Computed values

We ran MACE-MPA-0 (machine-learned potential) on trigonal Pb3S2Se [P-3m1, trigonal] (+1.5% uniaxial strain along [11-20], other dimensions held) and found that its E_strain is 1.482 meV/atom and its axial stress under uniaxial loading (tensile positive) is 1.110 GPa.

We ran PET-OMat-S (machine-learned potential) on orthorhombic ordered Nb0.75Ta0.25O2 [Cmmm, orthorhombic] (remark: without LO-TO splitting) and found that its highest Γ-point phonon frequency is 702 cm-1.

When monoclinic Fe5Co3 intermetallic [C2/m, monoclinic] (+1.2% biaxial strain in the (001) plane) is calculated with GGA-PBEsol, the DOS within ~0.2 eV of E_F is 0.718 states/eV per atom, the electron spin polarization in an energy window around E_F is -44.77 %, the maximum spin magnetic moment on a single atom is 2.547 Bohr magnetons and the average in-plane normal stress (+ tensile, − compressive) is 4.656 GPa.

When trigonal PbGeSi2O8 [P3, trigonal] is calculated with r²SCAN, the heat of formation is -2.06 eV atom⁻¹.

We ran PET-OMat-S (machine-learned potential) on TiSi [Cmmm] (+1.5% uniaxial strain along [001]) and found that its lowest Γ-point phonon frequency excluding acoustic modes (imaginary reported as negative) is 140.0 cm-1.

We ran DFT-LDA on tetragonal potassium manganese cobalt fluoride (K2MnCoF6) [P4/mmm, tetragonal] (+0.8% uniaxial strain along [100]) (remark: not the ground state) and found that its magnetic moment per atom is 0.77 μB per atom.

When trigonal GeBi4Te7 [P-3m1, trigonal] (-0.75% uniaxial strain along [1-100]) is calculated with rVV10, the E_strain is 0.290 meV/atom and the axial stress under uniaxial loading (tensile positive) is -0.363 GPa.

We ran rev-vdW-DF2 on trigonal ordered TiS1.5Se0.5 [P3m1, trigonal] (+0.75% biaxial strain in the (0001) plane) and found that its a is 3.441 Å, its cell parameter along the c axis is 11.48 Å, its calculated density is 3.820 g/cm^3, its mean nearest-neighbor separation is 2.446 Å, its shortest Ti–X distance (X in the first shell) is 2.404 Å and its longest Ti bond length in the first coordination shell is 2.568 Å.